DFT results

With r²SCAN, we obtain for a W_Mg center in cubic MgZn₃Se₄ in No. 215 (atomically ordered alloy) (remark: this charge state isn't settled) a tungsten Bader net charge at a total defect charge of +1 of 1.20 e and a tungsten Bader net charge at a total defect charge of 0 of 0.96 e.